Computed values

(111) facet of BaF2, ligand transfer F* + Hacac → acac* + HF, which hands acac to a top Ba atom (originally bonded to 7 F), in-plane supercell area: 1.48 nm2 / r2SCAN+rVV10 / oxygen-barium distance in the transition-state geometry, for the bond that forms 3.53 angstrom / hydrogen-fluorine distance in the transition-state geometry, for the bond that forms 0.93 angstrom / r(H-O) at the TS, bond broken 2.25 angstrom / F–Ba separation at the saddle point (shortest of 3 bonds broken in the reaction) 3.87 angstrom / F–Ba separation at the saddle point (longest of 3 bonds broken in the reaction) 6.40 angstrom / lower-bound estimate of the imaginary harmonic frequency at the transition state 450 cm⁻¹